Computed values

rhodium (space group Fm-3m, No. 225), cleavage through a sheet of interstitial N in the (111) plane, N areal density 4.0 nm⁻², i.e. 1 per 4 in-plane primitive cells, uncharged cell, interlayer spacing 2.19 Å at the cut / PBEsol on rescaled r2SCAN geometries (remark: not checked against measurements; may be of another magnetic state) / change in unrelaxed cleavage energy per N atom with respect to the pristine crystal: -1.82 eV / peak cohesive stress in unrelaxed cleavage, approximated by the stress at r2SCAN's peak-stress opening: 32.5 GPa / relative change in cohesive strength vs. the pure crystal (estimated at the r2SCAN peak-stress separation): -14.1 %